Simulation summary

[r2SCAN+rVV10] orthorhombic Tl₂BaCeCl₈ (thallium barium cerium chloride) (Pmmm): me* = 21.00 m_e
[r2SCAN meta-GGA] tetragonal Pd₂VAl intermetallic (P4/mmm): L* = 81, color coordinate a* = -2, b* = 3, C* value in CIELAB color space = 4
[r2SCAN meta-GGA] tetragonal Sc₄ZrN₄ (scandium zirconium nitride) (I4/m): L* = 61, color coordinate a* = 12, b* = 15, C* value in CIELAB color space = 19
[r2SCAN meta-GGA] monoclinic AgZn₄Ga₃ intermetallic (C2/m): zz component of the Ag electric-field-gradient tensor in its principal axis system = -6.00 ×10²¹ V/m², asymmetry parameter of the electric field gradient at Ag = 0.52
[r2SCAN+rVV10] orthorhombic Ba₃SnI₈ (barium tin iodide) (C222): average QTAIM charge of Ba = 1.50 e, average QTAIM charge of Sn = 0.98 e, average QTAIM charge of I = -0.69 e
[r2SCAN meta-GGA] monoclinic TiTa₆C₃S₆ (C2/m): Ti spin moment magnitude (with SOC) = 1.03 μ_B, total spin mag. moment incl. SO coupling = 1.53 μB per formula unit
[r2SCAN meta-GGA] orthorhombic Ca₆Ag₂Ga intermetallic (Fmmm): intensity reflection coefficient at 450 nm = 46 %, intensity reflection coefficient at 550 nm = 77 %, intensity reflection coefficient at 633 nm = 78 %, intensity reflection coefficient at 650 nm = 78 %
[HSE06 hybrid DFT] orthorhombic vanadium(III) oxide (Pbca): computed Eg (direct) = 2.20 eV [measured: V2O3 (monoclinic, C2/c): optical gap 0.66 eV (low-temperature insulating phase)]
[r2SCAN+rVV10 shifted to the HSE06 gap] triclinic Sn₂H₃CPO₃Cl₂ (P-1): zero-frequency electronic refractive index = 1.93, electronic dielectric constant = 3.72, RI at 589 nm = 1.99, static electronic birefringence = 0.111, birefringence Δn at 589 nm = 0.136, νd = 22
[r2SCAN meta-GGA] orthorhombic Ca₂Pd₅Sn₃ intermetallic (Cmc2₁): calcium 3d density of states at the Fermi energy per eV per calcium atom = 0.25, palladium 4d density of states at the Fermi energy per eV per palladium atom = 0.21, tin 5s density of states at the Fermi energy per eV per tin atom = 0.055, tin 5p density of states at the Fermi energy per eV per tin atom = 0.51
[HSE06 hybrid DFT] orthorhombic Cs₂PaSe₃ (cesium protactinium selenide) (Cmcm): maximum magnitude of the atomic-sphere moment μ(Pa) = 0.83 μ_B
[HSE06 hybrid DFT] monoclinic K₃Nd₂SmSe₆ (potassium neodymium samarium selenide) (C2/m) (remark: 4f levels left out): computed Eg (direct) = 3.07 eV
[HSE06 hybrid DFT] BaTeS3 (Pna21): computed Eg (direct) = 2.00 eV, computed Eg (with SOC) = 1.87 eV, computed min. direct gap (incl. SOC) = 1.87 eV
[r2SCAN meta-GGA] hexagonal YCo₃GeB (P6/mmm): Ge 4p electron count per atom (filled states) = 3.0, germanium 4p band centre (filled states only, Fermi level at zero) = -3.97 eV, B 2p electron count per atom (filled states) = 2.7, boron 2p band centre (filled states only, Fermi level at zero) = -4.00 eV
[HSE06 hybrid DFT] Ba2MnSnSe5 (Cmc21): computed Eg (direct) = 0.19 eV
[r2SCAN meta-GGA] CoSn8 (P-62m): ρλ product along the least favorable axis = 19.8 ×10⁻¹⁶ Ω m²